formula, space group, case, theory, result, expt.
zinc-blende indium(III) antimonide, -, "(1 1 0) surface, InSb-terminated, with InSb beneath, from the bulk band edges", HSE06, conduction band minimum below the vacuum level 4.46 eV, "electron affinity = 4.59 eV (single crystal, (110) face, photoelectric threshold minus gap)"
BiAsN, Cm, "(0 0 1) surface, Bi-terminated, with As beneath, from the bulk band edges", r2SCAN+rVV10, conduction band minimum below the vacuum level 3.57 eV, -
strontium magnesium tetrafluoride (SrMgF₄), Cmc2₁, "interstitial F (Fᵢ), at the chemical potential limit most favorable to the defect", r2SCAN with HSE06 band edges, formation energy at the VBM for charge state +1 0.58 eV; formation energy at the VBM for charge state 0 1.77 eV; formation energy at the VBM for charge state -1 4.23 eV, -
Sc₂VO₄(AsO₄), I-4m2, "(1 0 1) surface, Sc-terminated, with 2 O, O and OAs beneath, from the bulk band edges", HSE06, conduction band minimum below the vacuum level 3.01 eV, -